First-principles data

At the DD-RSH-CAM level, tungsten at an interstitial site in ordered Mg0.5Zn0.5O [Pmc2_1, no. 26] (an ordered alloy) (remark: this charge state isn't settled) shows a distance between W and its nearest neighbor O in the 0 charge state of 1.84 Å.